Computed values

r2SCAN+rVV10 run on trigonal SnPd2Te3 in P-3m1, no. 164 finished: σ_abs/V for a small spherical nanoparticle in water at λ = 400–700 nm = 15 μm²/μm³, σ_abs/V for a small spherical nanoparticle in water at λ = 700–1350 nm = 3.6 μm²/μm³
r²SCAN run on orthorhombic Cu3IrY4 in Pmm2, no. 25 finished: σ_abs/V for a small spherical nanoparticle in water at λ = 400–700 nm = 23 μm²/μm³, σ_abs/V for a small spherical nanoparticle in water at λ = 700–1350 nm = 5.8 μm²/μm³
r2SCAN+U run on V4O9 in Pnma finished: σ_abs/V for a small spherical nanoparticle in water at λ = 400–700 nm = 4.8 μm²/μm³, σ_abs/V for a small spherical nanoparticle in water at λ = 700–1350 nm = 4.3 μm²/μm³
r²SCAN run on monoclinic Ag6PdY2 in C2/m, no. 12 finished: σ_abs/V for a small spherical nanoparticle in water at λ = 400–700 nm = 24 μm²/μm³, σ_abs/V for a small spherical nanoparticle in water at λ = 700–1350 nm = 6.2 μm²/μm³
r²SCAN run on La5NiAg4 in P4/mmm finished: σ_abs/V for a small spherical nanoparticle in water at λ = 400–700 nm = 23 μm²/μm³, σ_abs/V for a small spherical nanoparticle in water at λ = 700–1350 nm = 8.0 μm²/μm³
r²SCAN run on La2RuCu2 in C2/m finished: σ_abs/V for a small spherical nanoparticle in water at λ = 400–700 nm = 15 μm²/μm³, σ_abs/V for a small spherical nanoparticle in water at λ = 700–1350 nm = 4.4 μm²/μm³
r²SCAN run on Ir2CuSn in Fm-3m finished: σ_abs/V for a small spherical nanoparticle in water at λ = 400–700 nm = 17 μm²/μm³, σ_abs/V for a small spherical nanoparticle in water at λ = 700–1350 nm = 6.3 μm²/μm³
r²SCAN run on orthorhombic Pd4La3Ca3 in Amm2, no. 38 finished: σ_abs/V for a small spherical nanoparticle in water at λ = 400–700 nm = 24 μm²/μm³, σ_abs/V for a small spherical nanoparticle in water at λ = 700–1350 nm = 6.0 μm²/μm³